First-principles data

| Crystal | Symmetry | Theory | Result |
|---|---|---|---|
| orthorhombic ZnZr₃N (130) surface | #63 | DFT-LDA | work function 3.96 eV |
| orthorhombic GaSr₂Si (100) surface | #38 | RPBE | adsorption energy of CO by RPBE -1.32 eV |
| orthorhombic Sn₂Ca₅As₆ (100) surface | #55 | RPBE | adsorption energy of CO by RPBE -0.32 eV |
| monoclinic Sn₂Pt₃Sb₄ | #6 | GGA-PBEsol | density 10.39 g/cm³; energy above competing phases 15 meV/atom; states at Fermi level 0.28 per eV per atom |